polar orthorhombic Hf<sub>0.5</sub>Zr<sub>0.5</sub>O<sub>2</sub>(111) thin film (space group Pca2_1) with iridium (111) top and bottom electrodes shorted together, 6 cation planes thick, ordered alloy, fcc Ir strained to fit the film, abrupt single-domain model, polarization counted from cubic fluorite, with 1/2 O added and 1/2 H added for each outermost cation at its top interface, polarized toward the top interface; LDA on r2SCAN+rVV10 geometries (remark: not checked against measurements); Φ<sub>n</sub>(top interface) − Φ<sub>n</sub>(stoichiometric top interface) 0.58 eV
InP, indium antisite on the phosphorus site (In<sub>P</sub>), charge +2, spin 1, about C3v symmetry, nucleus: In with 4 P at 2.55 to 2.59 Å, 6.3 Å from the atom with the most spin, mean of 3 alike; DFT-HSE06 (remark: the ground state is unsure; the isotropic part lacks core polarization); Fermi contact hyperfine parameter a of ¹¹⁵In 19.0 MHz; axial hyperfine parameter b for indium-115 (with A∥ = a + 2b) 3.05 MHz
Ti<sub>3</sub>SiC<sub>2</sub> (space group P6<sub>3</sub>/mmc), O bound to the Si vacancy, O neighboring 3 Ti, incl. Si vacancy formation, μ_O from O<sub>2</sub>(g), μ_Si from pure Si; PBEsol on rescaled r2SCAN geometries (remark: not checked against measurements); solution energy E<sub>sol</sub> excluding zero-point energy -1.42 eV; ZPE-corrected solution energy (ZPE from r2SCAN) -1.39 eV
monoclinic HfO<sub>2</sub>, barium–zirconium defect pair (Ba<sub>Hf</sub>–Zr<sub>Hf</sub>), charge -1, spin 1/2, about C1 symmetry, nucleus: Zr with 7 O at 1.93 to 2.28 Å, part of the defect, 4.68 Å from the atom with the most spin; DFT-HSE06 (remark: this charge is never the stable one; the isotropic part is numerically unsure by about 3 MHz; the isotropic part lacks core polarization); a<sub>iso</sub>(⁹¹Zr) 0.14 MHz
a-InGaO (In:Ga = 2:1), Ga atom (bonded to 5 O at 1.88 to 2.02 Å), quenched, defect-free, sample ID 6; DFT-r2SCAN (remark: such values missed their lab check; a learned potential made the glass); ⁷¹Ga quadrupolar coupling constant C_Q 8.4 MHz; η<sub>Q</sub> 0.72
Si(111) surface with all other sites capped by H, band of the antisymmetric deformation of SiH3 bonded to Si (4 modes per cell) at the reacting site after the step Si2H6(g) → SiH3* + SiH3* (at two neighbouring top atoms (bare Si and bare Si)), cell area 1.2 nm²; DFT-PBEsol (remark: not checked against measurements; the product may have lower forms); surface-normal component of the infrared intensity per cell 0.3 km/mol
reaction of the HF<sub>2</sub>⁻ anion with TaO(OH)<sub>2</sub>–OTaO(OH)<sub>2</sub> (model compound for Ta<sub>2</sub>O<sub>5</sub>) that cleaves the Ta–O linkage in water, alternative path (not the lowest found) with the incoming ligand adding to the metal first, 4 extra explicit waters, 1 M etchant; PBE0-D3(BJ)/SMD//B3LYP-D4 (remark: this method missed its lab check; rough, as a constrained structure stands in for a saddle; the metal has fewer neighbors than in many solids, so may react far more easily than its film; the metal may hold too few waters; ωB97M-V's barriers on metals are below measured ones; forms with a further bridge, which can be much lower, were left out); ΔG‡(25 °C, largest rise from reactants or any earlier minimum) 61.8 kJ mol⁻¹
4H-SiC (space group P6<sub>3</sub>mc), vanadium dopant on a silicon site next to a carbon vacancy defect, 4H polytype, charge 0, spin 1/2, on the hexagonal site of C and the hexagonal site of Si, about Cs symmetry, nucleus: Si with 4 C at 1.87 to 1.89 Å, 5.17 Å from the atom with the most spin, mean of 2 alike; PBEsol on HSE06 geometries; ∫(ρ↑ − ρ↓) dV over the atom's Voronoi cell -0.003 electrons
CHCHNH2 adsorbed on Co/Si-terminated CoSi2(110); rev-vdW-DF2; net QTAIM charge on the adsorbate -1.02 e; Δφ on adsorption at 1.21 nm² per adsorbate -0.83 eV; harmonic ν<sub>max</sub> of the adsorbate 3306 cm^-1
a Si dangling bond (backed by three N) with added F near the interface of Si3N4 on the polar faces of Al0.25Ga0.75N, 5.1 Å into the amorphous Si3N4 from interface 2, the N face, (000-1), of Al0.25Ga0.75N against Si3N4; DFT-HSE06 (remark: one site in one model; shallow levels aren't counted; a lower structure may be missing); thermodynamically stable charge state for all Fermi levels in the Al<sub>0.25</sub>Ga<sub>0.75</sub>N gap 0.00 e
amorphous In-Zn oxide (In:Zn = 1:5), O atom (neighbours Zn at 1.95 Å (which has 4 O), Zn at 1.99 Å (4 O), Zn at 1.99 Å (4 O), Zn at 2.05 Å (5 O)), defect-free, quenched sample 5, 1 eV broadening, energy scale calibrated to ZnO's measured peak; LAK with a full core hole on r2SCAN geometries (remark: not checked against measurements; a learned potential made the glass); O K-edge absorption cross section at the 1st of 3 peaks 1.14 Mb; O K-edge XANES peak height (absolute cross section, 2nd of 3 peaks) 0.72 Mb; O K-edge XAS peak height (absolute cross section, 3rd of 3 peaks) 0.47 Mb
amorphous In-Ga-Zn oxide (In:Ga:Zn = 2:3:1), O atom (bonded to 2 In, 1 Ga and 1 Zn at 1.93 to 2.21 Å), defect-free, quenched sample 3; DFT-r2SCAN (remark: such values missed their lab check; a learned potential made the glass); ¹⁷O NMR quadrupolar coupling parameter C_Q 2.32 MHz; η<sub>Q</sub> 0.69
low quartz (SiO<sub>2</sub>), gallium–tin defect pair (Ga<sub>Si</sub>–Sn<sub>Si</sub>), charge 0, spin 1/2, about C1 symmetry, nucleus: Sn with 4 O at 1.89 to 2.00 Å, part of the defect, 2.0 Å from the atom with the most spin; DD-PBE0 on HSE06 geometries (remark: the isotropic part lacks core polarization); isotropic ¹¹⁹Sn hyperfine coupling constant A<sub>iso</sub> 341 MHz; ¹¹⁹Sn dipolar hyperfine coupling T (A∥ = a<sub>iso</sub> + 2T) 14.5 MHz
an In vacancy near the interface of pseudomorphic In0.5Ga0.5As on InP(001), 8.1 Å into the In0.5Ga0.5As from interface 1, at a site bonded to 4 As; DFT-HSE06 (remark: one site in one model; the defect moves or rebonds away from this site); net spin magnetic moment in charge state +3 0.00 μB; smallest As-As interatomic distance across the vacant site (charge state +3) 2.48 Å
reaction Zr(cyclo[C(CH2)CHCHCHCH])* → Zr* + cyclo[C(CH2)CHCHCHCH]* on Si-terminated ZrSi2(021) (axes c < a < b); rev-vdW-DF2 (remark: a much lower path may exist); zirconium-carbon distance in the activated complex (bond being broken) 2.87 Å; ν<sub>imag</sub> of the transition state (magnitude, slab frozen) 80 cm^-1; net Bader charge of the adsorbate at the transition state 0.01 e; ZPE correction to the forward barrier -0.08 eV
Al<sub>3</sub>Ti (space group I4/mmm), freestanding (112) thin film (t = 2.28 nm), D0_22 structure, 10 atomic layers thick; PBEsol on rescaled r2SCAN geometries (remark: this method missed its lab check on elements' work functions); work function Φ 4.19 eV
O-covered (7.7 per nm²) rearranged C54-TiSi<sub>2</sub>(001), starting from the bare surface, 1.57 nm² surface cell; r2SCAN+rVV10 (remark: a rebuilt layer, which a real surface needn't reach); mean Bader atomic charge of added O coordinated to 1 Si and 1 Ti -1.46 e; mean O–Ti interatomic distance for added O bonded to 1 Si and 1 Ti 1.932 Å; mean O–Si interatomic distance for added O bonded to 1 Si and 1 Ti 1.613 Å
NiSi (space group Pnma), interstitial H paired with As substituting for Si, MnP-type structure, 96-site supercell; DFT-r2SCAN (remark: not checked against measurements); E<sub>b</sub> of the most stable configuration found (E<sub>b</sub> > 0 for attraction) -0.003 eV
A-La<sub>2</sub>O<sub>3</sub>, antimony dopant on a lanthanum site (Sb<sub>La</sub>), charge -1, spin 1/2, about Cs symmetry, nucleus: O with 3 La at 2.28 to 2.33 Å, 3.02 Å from the atom with the most spin; DD-PBE0 on HSE06 geometries (remark: this charge is never the stable one); ¹⁷O hyperfine coupling (A<sub>xx</sub> + A<sub>yy</sub> + A<sub>zz</sub>)/3 -15.2 MHz; axial component of the ¹⁷O hyperfine tensor, (A∥ − A<sub>iso</sub>)/2 -2.69 MHz; ∫(ρ↑ − ρ↓) dV over the atom's Voronoi cell 0.027 electrons
amorphous mixed oxide of indium, gallium and zinc in the atomic proportions 2:1:2, Ga atom (bonded to 4 O; 3.73 Å from the defect) at an O vacancy holding two H (charge 0; as two H on metals; the missing O was bonded to 1 In, 1 Ga and 1 Zn; nearest metals Ga at 1.7 Å, Zn at 2.1 Å, In at 2.2 Å, Zn at 3.4 Å and Ga at 3.5 Å); LAK on r2SCAN geometries (remark: such values missed their lab check; a learned potential made the glass); ⁷¹Ga quadrupolar coupling constant C_Q 25.0 MHz
interstitial C near the interface of nitrided SiO2 on the polar faces of 4H-SiC, 5.6 Å into the amorphous SiO2 from interface 2, the C face, (000-1), of 4H-SiC against nitrided SiO2, bonded to 2 O + 1 Si at charge +2, bonded to 1 O + 2 Si at charge -2; DFT-HSE06 (remark: one site in one model; includes a wider rearrangement of the stack; not converged with the cell's size; this method missed its lab check); defect effective U parameter centered on charge state +1 -0.64 eV
CH<sub>3</sub>Cl(ads) on RuAl(110) with Al/Ru termination; rev-vdW-DF2 (remark: this method missed its lab check); adsorption energy E<sub>ads</sub> (negative = bound) -0.69 eV; reaction energy to form it from the gases CH<sub>4</sub>, HCl and H<sub>2</sub> 0.16 eV
a-GaZnO (Ga:Zn = 5:1), O atom (bonded to 3 Ga; 2.19 Å from the defect) at an O vacancy (charge +2; the missing O was bonded to 3 Ga; nearest metals Ga at 2.0 Å, Ga at 2.2 Å, Ga at 2.2 Å, Ga at 3.1 Å and Ga at 3.6 Å); LAK on r2SCAN geometries (remark: such values missed their lab check; a learned potential made the glass); ¹⁷O NMR quadrupolar coupling parameter C_Q 5.94 MHz
interstitial Ir in amorphous GeS<sub>2</sub>, q = +3, average of the lowest-energy sites of the cells; DFT-r2SCAN (remark: this method missed its lab check; a learned potential made the glass; charge or spin leaves the guest in some cells; the guest binds to a flaw of the glass in some cells); shortest interatomic distance from Ir 2.38 Å
Pca2₁ ZrO<sub>2</sub> with 6.25% Mg on cation sites, compensated by vacancies on 3.12% of O sites, biaxially strained (0%) (111) film, single Zr<sub>30</sub>Mg<sub>2</sub>O<sub>62</sub> SQS, coherent polarization reversal, O-crossing path through Pbcm (cation planes traversed); DFT-PBEsol (remark: not checked against measurements); polarization reversal barrier 151.8 meV per formula unit; energy difference between the reversed and initial states at fixed dopant positions 20.5 meV per formula unit; half the switched polarization along c 71.7 μC/cm2
reaction Ru(Me-amd)2(CO)2* → Ru(Me-amd)(CO)2* + Me-amd* on Ru(10-15) precovered with 17.7 Si per nm², 1.69 nm² cell, Me-amd: N,N'-dimethylacetamidinate; harmonic transition-state theory on rev-vdW-DF2 (remark: this method missed its lab check on clean surfaces' barriers; the surface itself rearranges; the layer is metastable; DFT didn't follow the whole path); log10 of the forward rate coefficient in s⁻¹ at 200 °C 8.7; log10 of the forward rate coefficient in s⁻¹ at 300 °C 9.2; log10 of the forward rate coefficient in s⁻¹ at 400 °C 9.6; log10 of the probability of reaction per surface impingement from the gas at 300 °C 0.0
aqueous equilibrium [Cu(CN)(H2O)3] + CN⁻ ⇌ [Cu(CN)2(H2O)]⁻ + 2 H2O, ligand, in any protonation state: cyanide; ωB97M-V/C-PCM//B3LYP-D4 with no outer waters (remark: the same calculation in ωB97M-V/SMD missed its lab check); log10 of the stability constant at 25 °C 14.1
a-CaMgSi<sub>2</sub>O<sub>6</sub>, reaction Si-O + NH3 → Si-NH2 + H-O of one molecule with one Si-O bond, in the product structure for one 1.7 Å bond of the attacked SiO5 unit, selected for low transition-state energy, the leaving O bridging 2 Si at an angle of 126°; r2SCAN+rVV10 (remark: a learned potential made the glass; other bonds change too); partial charge of the attacked silicon from Bader analysis 3.21 e; Bader charge on the leaving O atom -1.51 e; Bader effective charge of the N atom originating from the molecule -1.60 e; net Bader charge on the transferring H 0.67 e
cubic Y<sub>2</sub>O<sub>3</sub> (space group Ia-3), nickel dopant on an yttrium site (Ni<sub>Y</sub>), 6-coordinate Y site, mean Y–O bond length 2.28 Å, spin-only moments 1 μB (charge -2) and 0 μB (charge -3), charge -3 in a higher-lying local minimum; DFT-r2SCAN (remark: it has rearranged away from the named sites; a lower electronic state was found; such values missed their lab check); Franck–Condon shift d<sub>FC</sub> in charge state -2, from the geometry of charge state -3 1.38 eV; mean number of phonons emitted (Huang–Rhys factor) on relaxing in charge state -2 from the charge -3 geometry 44; ħΩ (charge -2, -2/-3 configuration coordinate) 27 meV; Franck–Condon shift d<sub>FC</sub> in charge state -3, from the geometry of charge state -2 1.33 eV; mean number of phonons emitted (Huang–Rhys factor) on relaxing in charge state -3 from the charge -2 geometry 51; ħΩ (charge -3, -2/-3 configuration coordinate) 22 meV
W monomer on Mo(110) with a quarter of the first-layer atoms replaced by Cu; transition-state theory on r2SCAN+rVV10 (remark: not checked against measurements; the added element's arrangement is assumed); k<sub>hop</sub> per path along the easiest direction (T = 25 °C) 1.4e-06 s⁻¹; k<sub>hop</sub> per path along the easiest direction (T = 100 °C) 0.0063 s⁻¹; k<sub>hop</sub> per path along the easiest direction (T = 250 °C) 93 s⁻¹; k<sub>hop</sub> per path along the easiest direction (T = 400 °C) 19000 s⁻¹
SiO<sub>2</sub> etching by aqueous OH⁻ plus N(CH<sub>3</sub>)<sub>4</sub>⁺ (cluster Si(OSiH<sub>3</sub>)<sub>3</sub>-OSiH<sub>3</sub>, Si-O bond broken), 1 M pre-complexed etchant, +3 explicit H2O, associative route; ωB97M-V/SMD//B3LYP-D4 (remark: this method missed its lab check); ΔE‡_elec(gas) contribution to ΔG‡ (25 °C) -65.3 kJ mol⁻¹; continuum solvation term of the activation Gibbs energy ΔG‡ at 25 °C 27.4 kJ mol⁻¹; vibrational zero-point term in the activation Gibbs energy at T = 25 °C 15.9 kJ mol⁻¹; thermal enthalpy term in the activation free energy at 25 °C -5.5 kJ mol⁻¹; −TΔ‡S (25 °C) 76.8 kJ mol⁻¹
hydroxylated (001) surface of monoclinic ZrO<sub>2</sub> with 7.5 bridging OH groups per nm², band of the O-H stretch of hydrogen-bonded OH bonded to two Zr (the higher in wavenumber of 2 such; one mode per cell) at the reacting site after the step O-H* + MoO2Cl2 → O-MoO2Cl* + HCl, cell area 1.1 nm²; r2SCAN+rVV10 (remark: such values missed their lab check in r2SCAN+rVV10; the product may have lower forms; rough for a hydrogen-bonded group); band position with Morse anharmonic correction 3206 cm^-1